Simulation summary

r²SCAN run on intermetallic YScCuIn in F-43m finished: nearest-neighbour bond length d(Sc–Cu) = 3.06 Å, nearest-neighbour bond length d(Y–Cu) = 3.06 Å, nearest-neighbour bond length d(Y–In) = 3.06 Å
HSE run on lanthanum gadolinium zirconium oxide LaGdZr2O7 in Imma finished: calculated minimum vertical gap between the valence and conduction bands = 5.13 eV